Calculated properties

In the lab, unstrained AlF3 (R-3c) shows a band gap of 11.0 eV (approximate value). Within GW (G0W0@PBEsol), ReO3-type AlF3 (+1.5% biaxial strain in the (111) plane, other dimensions held) is found to have a computed energy band gap of 12.26 eV.
Within PBE+D3(BJ), WMoS3Se (Cm) (+1.5% biaxial strain in the (100) plane, other dimensions held) is found to have an orientationally averaged effective hole mass (harmonic average) of 0.702 m0, an E_strain of 6.511 meV/atom and a mean in-plane stress σ_∥ (positive = tensile) of 3.953 GPa.
Within r2SCAN meta-GGA, purple plague (AuAl2) (Fm-3m) (at 5 GPa) is found to have a density of electronic states g(E) within roughly 0.2 eV on either side of the Fermi level of 0.284 states/eV per atom and a ⟨v_F⟩ of 11.36 10⁵ m/s.
Within HSE06 hybrid DFT, a free-standing 2D crystal of MnFeSSe (remark: doubtful) is found to have a net magnetization of 0.25 μB/atom.
In2PAs (P-4m2) was studied in DFT (PBE), where its lattice constant a equals 4.293 Å, its c lattice constant equals 6.078 Å, its mass density equals 4.975 g cm⁻³ and its average distance from each atom to its closest neighbor equals 2.615 Å.
Within DFT-LDA, Ti2Si3C5 (P3m1) (+1% uniaxial strain along [0001]) is found to have an orientationally averaged effective hole mass (harmonic average) of 0.773 m0, an E_strain of 1.133 meV/atom and a uniaxial stress (tension positive) of 3.311 GPa.
Ge2Al2O5 (P-3m1) was studied in DFT (PBE), where its computed energy band gap equals 0.00 eV.
A sheet of Bi2As2SeTe5 was studied in DFT-LDA (remark: doubtful), where its electron affinity χ equals 4.44 eV.
the Nb-W compound NbW (Cmm2) was studied in DFT (PBEsol), where its density of electronic states g(E) within roughly 0.2 eV on either side of the Fermi level equals 0.649 states/eV per atom.
HfSnS2Se2 (P3m1) (at 2 GPa) was studied in PBE+D3(BJ), where its lattice constant a equals 3.668 Å, its c lattice constant equals 11.60 Å, its mass density equals 6.380 g cm⁻³, its average distance from each atom to its closest neighbor equals 2.593 Å, its shortest Sn nearest-neighbour distance equals 2.583 Å and its maximum first-shell Sn–neighbour separation r_max equals 2.672 Å.
Ge3Si3N8 (C2) (+1.6% biaxial strain in the (001) plane) was studied in HSE06@PBE, where its computed minimum direct band gap equals 4.311 eV.
bismuth manganese aluminum oxide (Bi2MnAlO6) (Amm2) was studied in DFT (PBE), where its maximum spin magnetic moment on a single atom equals 3.535 μ_B.
tin silicide (SnSi5) (P-3m1) was studied in PET-OMAD-S (machine-learned potential) (remark: without LO-TO splitting), where its highest optical phonon frequency at Γ equals 469 cm^-1.
Within AM05, TiPt3Si4 (Pm) is found to have a density of electronic states g(E) within roughly 0.2 eV on either side of the Fermi level of 0.562 states/eV per atom.
A free-standing 2D crystal of chromium selenide (Cr3Se4) (+2% uniaxial strain along a shortest lattice vector) was studied in HSE06 hybrid DFT (remark: doubtful: the cells may be in different spin or electronic states, so their differences needn't come from the stated change), where its maximum spin magnetic moment on a single atom equals 3.637 μ_B.
Within PBE+D3(BJ), epsilon-InSe (P-6m2) is found to have an elastic tensor component C33 of 33.11 GPa and an elastic tensor component C44 of 10.31 GPa.